Computed values

compound & symmetry & case & theory & remark & result \\
\hline
clean Cu(111) & - & band of the bend of CH bonded to two C and Ru (mixed with the C-C stretch of CH bonded to two C and Ru; the 4th highest in wavenumber of 6 such; 2 modes per cell) at the reacting site after the step RuCp2 → Ru(C5H5)* + C5H5*, 0.9 nm² per periodic cell & rev-vdW-DF2 & such values missed their lab check in r2SCAN+rVV10; the product may have lower forms & mean harmonic wavenumber weighted by IR intensity 978 cm⁻¹ \\
α-cristobalite SiO2(101) with 4.9 single silanols per nm² & - & band of the Si-O stretch of OH bonded to Si (mixed with the bend of OH bonded to Si; motion of the slab's own bonds; one mode per cell) at the reacting site before the step Hf-O-H* + Ti(OMe)4 → Hf-O-Ti(OMe)3* + MeOH (earlier: HfCl4 binds at O-H and loses Cl as HCl, then H2O replaces the grafted group's Cl with OH, releasing HCl (three times)), 1.6 nm² cell & rev-vdW-DF2 & such values missed their lab check in r2SCAN+rVV10 & harmonic wavenumber 911 cm⁻¹ \\
bare MgO(100) & - & band of the skeletal bend at N bonded to two C and Mg (mixed with the Mg-N stretch of N bonded to two C and Mg; rock of CH3 bonded to N; one mode per cell) at the reacting site after the step SiMe3(NMe2) → SiMe3* + NMe2*, 1.4 nm² per periodic cell & r²SCAN+rVV10 & such values missed their lab check in r2SCAN+rVV10; the product may have lower forms & harmonic wavenumber 494 cm⁻¹; harmonic wavenumber after deuteration (H → D) 441 cm⁻¹ \\
HZO (HfZrO4) & Pc & carbon replacing oxygen next to a missing oxygen atom (C(O)–V(O)), polar orthorhombic phase, Hf and Zr in alternate (001) planes, charge +2, at a 3-fold site of O, C1 symmetry, local vibrational mode: the only one, an asymmetric Zr-C-Hf stretch & PBEsol at r²SCAN's lattice & its lab check passed, but had no case like this; may lie within the host's longitudinal optical band & harmonic wavenumber 826 cm⁻¹ \\
zinc-blende gallium arsenide & F-43m & arsenic-on-gallium antisite next to carbon replacing arsenic (As(Ga)–C(As)), charge 0, C3v symmetry, local vibrational mode: the 2nd highest of 2 & HSE06 at r²SCAN's lattice & - & harmonic mode frequency ω (64-site supercell, Brillouin zone sampled at one point) 465 cm⁻¹ \\
bare Rh(111) & - & band of the C-H stretch of CH3 bonded to two Rh (the lower in wavenumber of 2 such; one mode per cell) at the reacting site after the step AlMe3 → AlMe2* + Me*, 1.0 nm² cell & r²SCAN+rVV10 & such values missed their lab check in r2SCAN+rVV10; the product may have lower forms & harmonic wavenumber 2281 cm⁻¹; anharmonic vibrational frequency in the Morse approximation 2145 cm⁻¹; harmonic wavenumber after deuteration (H → D) 1666 cm⁻¹ \\
bixbyite In2O3 & Ia-3 & N on O's site next to Zn on In's site, charge +4, C1 symmetry, local vibrational mode: the highest of 4 found about its light atoms & r²SCAN & its lab check passed, but had no case like this; the defect has a further local mode, which wasn't calculated & harmonic wavenumber 1339 cm⁻¹; ν̃_harm (¹⁴N → ¹⁵N at the defect's N) 1316 cm⁻¹; harmonic vibrational frequency with ¹⁸O substituted for ¹⁶O at an O site 1.25 Å from the defect N atom 1316 cm⁻¹ \\
clean Ru(0001) & - & band of the Ru-C stretch of C bonded to O and Ru (one mode per cell) at the reacting site after the step CoCp(CO)2 → Co(C5H5)(CO)* + CO*, 1.0 nm² per periodic cell & PBEsol & such values missed their lab check in r2SCAN+rVV10; the product may have lower forms & harmonic wavenumber 503 cm⁻¹ \\